[DFT (r2SCAN)] LaScSi [No. 129]: computed band gap = 0.00 eV